Computed values

| Compound | Symmetry | System | Method | Surface energy [J/m²] |
|---|---|---|---|---|
| K₃Sc₄Te₈ | R3̄m, No. 166 | (011̄2) face | r²SCAN+rVV10 | 0.42 |